Computed values

HSE predicts that a H–N defect pair (H(i)–N(B)) in h-boron nitride (at the measured lattice, charge -2, spin 1/2, about C1 symmetry, nucleus: B with 4 N at 1.53 to 1.56 Å, 1.56 Å from the atom with the most spin) (remark: in a test radical the isotropic part was over 25% off the all-electron value) has a boron-11 hyperfine tensor eigenvalue closest to zero of -8.71 MHz, a middle ¹¹B hyperfine tensor eigenvalue (ordered by magnitude) of -14.2 MHz, a ¹¹B principal hyperfine component A_zz (largest in magnitude) of -15.2 MHz and a core-polarization contribution to the ¹¹B isotropic hyperfine coupling constant of 1.67 MHz.
GGA-PBEsol predicts that the band of the Zn-O stretch of OH bonded to Zn (mixed with the Zn-O stretch of O bonded to Si and Zn; motion of the slab's own bonds; one mode per cell) at the reacting site before the step Zn-O-H* + Hf(NMe2)4 → Zn-O-Hf(NMe2)3* + HNMe2 (earlier: ZnMe2 binds at O-H and loses Me as CH4, then H2O replaces the grafted group's Me with OH, releasing CH4) on (101)-oriented alpha-cristobalite SiO2 with 4.9 Q3 Si-OH surface sites per nm² (slab model with a cell area of 1.6 nm²) (remark: not checked against measurements; less sure, as it couples to atoms that were held) has an infrared intensity per cell for polarization perpendicular to the surface of 2.3 km/mol.
HSE06 on r2SCAN+rVV10 geometries predicts that orthorhombic antipolar Hf0.25Zr0.75O2 (space group No. 61, Pbca) containing strontium on 3.12% of its cation sites and charge-balancing oxygen vacancies on 1.56% of its O sites (zero external stress, random alloy modelled by one Zr24Hf7SrO63 SQS) (remark: not checked against measurements) has a shift of the highest occupied level from its position in the polar Pca2_1 phase, using anion alignment of -0.11 eV and a CBM relative to the polar Pca21 phase's CBM, anion-aligned of 0.22 eV.
r2SCAN on r2SCAN+rVV10 geometries predicts that a free-standing (001) film of 6 cation layers cut from monoclinic (P21/c) HfO2 (2×1 cell, bare, doped with 1 Ba for Hf and 1 O vacancy per 53 Å² cell, dopants in the middle layers) (remark: not checked against measurements) has an E_sol per Ba (rocksalt BaO → monoclinic HfO2) of 2.304 eV per Ba and a size of the change in the vacuum-level discontinuity caused by doping of 0.11 eV.